Calculated properties

Task: estimate the PBEsol ΔSCF on r2SCAN+rVV10 geometries result for a C atom (bonded to 2 H, C and Al; one of 3 alike) of intact adsorbed AlEt3 on 0.25 ML O(hcp)/Ru(0001)-(2×2) (coverage 0.99 × 10¹⁴ cm⁻²) (remark: not checked against measurements).
Answer: core-level C 1s binding-energy shift (relative to C bonded to 2 H, C and Al in gaseous AlEt3, after adding the adsorbate-free surface's work function) -1.23 eV

Q: What does PBEsol ΔSCF on r2SCAN+rVV10 geometries give for a C atom (in C9H24HfN3; bonded to 2 H, N and C; one of 3 alike) of the adsorbed product of the step O-H* + Hf(NEtMe)4 → O-Hf(NEtMe)3* + HNEtMe on hydroxylated monoclinic HfO2(-111), with 2.3 terminal OH and 2.3 bridging OH per nm² (coverage 0.76 per nm²) (remark: not checked against measurements; the product may have lower forms)?
A: The core-level C 1s binding-energy shift (relative to C bonded to 2 H, N and C in gaseous Hf(NEtMe)4) is -0.51 eV.

Task: estimate the r2SCAN ΔSCF on r2SCAN+rVV10 geometries result for a C atom (in C4H8O; bonded to 3 H and C) of reacted butanal (turned into C5H11O (with CH3 from the slab, on Si)) on amorphous SiO<sub>2</sub> with a surface Si-CH<sub>3</sub> density of 4.1 nm⁻² (coverage 0.69 × 10¹⁴ cm⁻²) (remark: not checked against measurements; one small patch, and a learned potential made the glass; other products may be lower).
Answer: core-level C 1s binding-energy shift (relative to C bonded to 3 H and C in gaseous butanal) -1.06 eV, initial-state part of the C 1s shift (relative to C bonded to 3 H and C in gaseous butanal) -0.46 eV and final-state (screening) part of the C 1s shift (relative to C bonded to 3 H and C in gaseous butanal) -0.60 eV

Task: estimate the r2SCAN ΔSCF on r2SCAN+rVV10 geometries result for a C atom (bonded to H and 2 C) of intact adsorbed acetylacetone (enol) on Mo(110) with half a monolayer of O adsorbed at three-fold hollows in a (2×1) pattern (coverage 0.89 × 10¹⁴ cm⁻²) (remark: not checked against measurements; at best metastable, as a reacted form is lower).
Answer: core-level C 1s binding-energy shift (relative to C bonded to H and 2 C in gaseous Hacac, after adding the adsorbate-free surface's work function) -0.70 eV, initial-state part of the C 1s shift (relative to C bonded to H and 2 C in gaseous Hacac, after adding the adsorbate-free surface's work function) 1.65 eV and final-state (screening) part of the C 1s shift (relative to C bonded to H and 2 C in gaseous Hacac, after adding the adsorbate-free surface's work function) -2.35 eV

Q: What does r2SCAN ΔSCF on r2SCAN+rVV10 geometries give for a C atom (bonded to H and 2 C; one of 4 alike) of intact adsorbed benzotriazole on bare α-Al2O3(0001) (coverage 0.73 per nm²) (remark: not checked against measurements; less sure, as electrons probably drifted into a level that the hole pulls down)?
A: The core-level C 1s binding-energy shift (relative to C bonded to H and 2 C in gaseous benzotriazole, 1.38 and 1.41 Å from its heavy neighbours) is -0.41 eV and the final-state (screening) part of the C 1s shift (relative to C bonded to H and 2 C in gaseous benzotriazole, 1.38 and 1.41 Å from its heavy neighbours) is -0.73 eV.

Task: estimate the r2SCAN ΔSCF on r2SCAN+rVV10 geometries result for a C atom (in C6H15InN; bonded to 2 H and 2 C) of reacted (3-dimethylaminopropyl)dimethylindium (split into C6H15InN (on Cu) and CH3 (on Cu)) on adsorbate-free Cu (111) facet (coverage 1.14 × 10¹⁴ cm⁻²) (remark: not checked against measurements; other products may be lower).
Answer: core-level C 1s binding-energy shift (relative to C bonded to 2 H and 2 C in gaseous InMe2(dmp), after adding the adsorbate-free surface's work function) -0.85 eV, initial-state part of the C 1s shift (relative to C bonded to 2 H and 2 C in gaseous InMe2(dmp), after adding the adsorbate-free surface's work function) 1.27 eV and final-state (screening) part of the C 1s shift (relative to C bonded to 2 H and 2 C in gaseous InMe2(dmp), after adding the adsorbate-free surface's work function) -2.12 eV

Q: What does PBEsol ΔSCF on r2SCAN+rVV10 geometries give for a C atom (in C5H5N; bonded to H, N and C, and to Si of the surface) of reacted pyridine (inserted into a surface Si-Si bond) on 2×1-reconstructed Si(100) slab with both atoms of every dimer singly F-terminated (coverage 0.85 × 10¹⁴ cm⁻²) (remark: not checked against measurements; other products may be lower)?
A: The core-level C 1s binding-energy shift (relative to C bonded to H, N and C in gaseous pyridine) is -0.12 eV.

Q: What does RPBE ΔSCF on r2SCAN+rVV10 geometries give for a C atom (in CO; bonded to O, and to Ni of the surface) of reacted Ni(CO)4 (split into C3NiO3 (on Al and Ni) and CO (on Ni)) on clean NiAl(110) slab (coverage 1.08 × 10¹⁴ cm⁻²) (remark: not checked against measurements; other products may be lower)?
A: The core-level C 1s binding-energy shift (relative to C bonded to O and Ni in gaseous Ni(CO)4, after adding the adsorbate-free surface's work function) is -3.05 eV.